{"compound": "Ag₂CdSiS₄", "space_group": "I-42m", "method": "r²SCANh", "static ε_r": 8}
{"compound": "Cu₂InBSe₄", "space_group": "I-4", "method": "r2SCAN", "static ε_r": 12}
{"compound": "CrP₂O₇", "space_group": "P2₁", "method": "r²SCAN, with HSE06's ε∞", "static ε_r": 10}
{"compound": "Sc₃Al₅O₁₂", "space_group": "Ia-3d", "method": "r²SCANh", "static ε_r": 16}
{"compound": "LaZrSbO₆", "space_group": "P312", "method": "r²SCANh", "static ε_r": 17}
{"compound": "Ti₂Sn₃O₁₀", "space_group": "Cmm2", "method": "r2SCAN", "static ε_r": 89}
{"compound": "BaGa₂Sb₂O₇", "space_group": "R32", "method": "HSE06", "static ε_r": 13}
{"compound": "thallium tantalum selenide", "space_group": "I-43m", "method": "HSEsol", "static ε_r": 19}
{"compound": "tetragonal barium dioxide", "space_group": "I4/mmm", "method": "r²SCAN0", "static ε_r": 13, "measured": "static permittivity 10.7 (C11, at 2 MHz)"}
{"compound": "Li₂CaSiS₄", "space_group": "I-42m", "method": "r2SCAN", "static ε_r": 11}
{"compound": "SrThN2", "space_group": "R-3m", "method": "r²SCANh", "static ε_r": 55}
{"compound": "LiGaGe₂Se₆", "space_group": "Cc", "method": "HSEsol", "static ε_r": 9}